Simulation summary

Formula; Symmetry; Case; Method; Remark; Result
CaNi2Si2; I4/mmm; at 6 GPa; LDA; -; mean atomic volume 13.8 Å³/atom
delta′-niobium nitride; P6_3/mmc; +3% biaxial strain in the (0001) plane, other dimensions held; rSCAN; -; "mean density of states in a window of roughly ±0.2 eV centred on E_F 0.220 states/eV per atom; ⟨v_F⟩ 4.341 10⁵ m/s; total energy per atom referenced to zero strain 45.79 meV/atom; average in-plane normal stress (+ tensile, − compressive) 21.37 GPa"
Ti3NbO8; Immm; -1.5% biaxial strain in the (001) plane, other dimensions held; GFN1-xTB (tight binding); doubtful: the average over energy may be far from the value at the Fermi level itself, and can even change the other way; mean density of states in a window of roughly ±0.4 eV centred on E_F 0.389 states/eV per atom
ZnPbTe2; P-6m2; -; PBE+D3(BJ); -; harmonic average of the effective mass of holes over crystal directions 0.452 m_e